{"compound": "SnGeBi4Te8", "system": "atomically thin sheet, +1.2% biaxial strain in its plane", "method": "r²SCAN", "IP [eV]": 5.2}
{"compound": "PtTe2", "system": "atomically thin sheet, +0.75% uniaxial strain along a shortest lattice vector", "method": "PBE", "IP [eV]": 4.8}
{"compound": "TiSnS4", "system": "sheet, +1% biaxial strain in its plane", "method": "PBE", "IP [eV]": 6.5}
{"compound": "InSe", "system": "atomically thin sheet", "method": "TPSS", "IP [eV]": 6.0}
{"compound": "GaS", "system": "atomically thin sheet, +1% uniaxial strain in its plane, at right angles to a shortest lattice vector, other dimensions held", "method": "PBE", "IP [eV]": 6.2}
{"compound": "GaSe", "system": "atomically thin sheet, +1.5% biaxial strain in its plane", "method": "PBEsol+D3", "IP [eV]": 5.8}
{"compound": "GaCl3", "system": "atomically thin sheet", "method": "r²SCAN", "IP [eV]": 8.3}
{"compound": "WMoSe4", "system": "atomically thin sheet, +2.25% uniaxial strain in its plane, at right angles to a shortest lattice vector", "method": "WC", "IP [eV]": 5.3}
{"compound": "VSe2", "system": "sheet", "method": "PBEsol", "IP [eV]": 5.6}
{"compound": "AuBr", "system": "atomically thin sheet, +6% uniaxial strain in its plane, at right angles to a shortest lattice vector", "method": "LDA", "IP [eV]": 5.3}
{"compound": "AgP2BiSe6", "system": "atomically thin sheet", "method": "PW91", "remark": "doubtful", "IP [eV]": 5.8}
{"compound": "TiSe2", "system": "atomically thin sheet, on the lattice of TiS2", "method": "MS2", "IP [eV]": 5.7}
{"compound": "Mo2SSe3", "system": "sheet, -0.8% biaxial strain in its plane", "method": "LDA", "remark": "doubtful", "IP [eV]": 5.9}
{"compound": "InGaS2", "system": "atomically thin sheet, +1% uniaxial strain along a shortest lattice vector, other dimensions held", "method": "PBE0@PBE", "IP [eV]": 7.2}
{"compound": "ZrS2", "system": "atomically thin sheet", "method": "LDA", "IP [eV]": 6.5}
{"compound": "Mg2H2O3", "system": "atomically thin sheet, +1.5% biaxial strain in its plane", "method": "HSE06@PBE", "IP [eV]": 5.2}